r²SCAN predicts that an O atom (bonded to 2 In and 1 Ga; to 2 In, 1 Ga and 1 Zn without the defect; 3.46 Å from the defect) at interstitial H (charge +1; as a hydroxyl; nearest metals Zn at 2.6 Å, Zn at 2.6 Å, Zn at 2.7 Å, In at 2.9 Å and Ga at 3.1 Å) in InGaZnO4 quenched into the amorphous state at 270 K ps⁻¹ (remark: not checked against measurements; a learned potential made the glass; without the cell's charged background, about 0.2 eV higher per unit of positive charge; with the core hole its sign may differ) has an initial-state O 1s binding-energy shift (relative to its element's mean in the defect-free film) of -0.28 eV and an initial-state O 1s binding-energy shift (relative to the same atom without the defect) of -0.21 eV. r²SCAN predicts that an O atom (bonded to 3 Ga; 3.68 Å from the defect) at interstitial H (charge +1; as a hydroxyl; nearest metals Ga at 2.4 Å, Ga at 2.5 Å, Ga at 3.0 Å, Ga at 3.3 Å and Ga at 3.4 Å) in amorphous Ga2O3 (a-Ga2O3) (remark: not checked against measurements; a learned potential made the glass; without the cell's charged background, about 0.2 eV higher per unit of positive charge; with the core hole its sign may differ) has an initial-state O 1s binding-energy shift (relative to its element's mean in the defect-free film) of 0.72 eV and an initial-state O 1s binding-energy shift (relative to the same atom without the defect) of 0.03 eV. r²SCAN predicts that an O atom (bonded to 3 In and 1 Ga; 3.44 Å from the defect) at an O vacancy (charge +2; the missing O was bonded to 2 Ga and 1 Zn; nearest metals Zn at 2.0 Å, Ga at 2.2 Å, Ga at 2.3 Å, Ga at 2.5 Å and Ga at 3.3 Å) in amorphous In-Ga-Zn oxide (In:Ga:Zn = 2:1:1) (remark: not checked against measurements; a learned potential made the glass; without the cell's charged background, about 0.2 eV higher per unit of positive charge; with the core hole its sign may differ) has an initial-state O 1s binding-energy shift (relative to its element's mean in the defect-free film) of 0.71 eV and an initial-state O 1s binding-energy shift (relative to the same atom without the defect) of 0.27 eV.